formula & space group & system & theory & result \\
\hline
BeCdSi2P4 & I-4 & (100) surface, ending in 2 P over BeCdSi2, from the bulk band edges & r²SCAN & CBM depth below vacuum 3.97 eV \\
monoclinic C18H6F6N2O4 & No. 14 & O vacancy (V_O), site 4e at 0.18 0.66 0.31, in equilibrium with the phases into which the crystal would decompose & r²SCAN+rVV10 with HSE06 band edges & defect formation energy ΔHD,q (q = 0, EF = EV) 1.06 eV; defect formation energy ΔHD,q (q = -1, EF = EV) 3.72 eV; defect formation energy ΔHD,q (q = -2, EF = EV) 7.71 eV \\
Ti2Al0.5Ga0.5C & No. 194 & chemically disordered alloy & r²SCAN & enthalpy of formation -0.82 eV/atom \\
orthorhombic La2MgZnSe5 (010) surface & No. 36 & terminated by Se over Se, from the bulk band edges & r²SCAN & valence band maximum below the vacuum level 5.94 eV \\
orthorhombic V3GeN (130) surface & No. 63 & terminated by Ge over 3 V & r²SCAN & work function φ 4.21 eV \\
hexagonal La5Bi3 (10-10) surface & No. 193 & terminated by Bi over La & r²SCAN+rVV10 & change in distance of the outermost Bi atoms from the slab midplane on relaxation 0.02 Å \\
rock-salt SrO & No. 225 & H in an interstitial position (H_i) & r²SCAN with HSE06 band edges & (-1/+1) defect level above the top of the valence band 3.39 eV; (-1/+1) defect level below the bottom of the conduction band 1.41 eV \\
tetragonal Mn2RuSn (001) surface & No. 119 & terminated by half a plane of MnSn over MnRu & r²SCAN & scalar surface stress ½ Tr f (positive if tensile) 1.8 N/m \\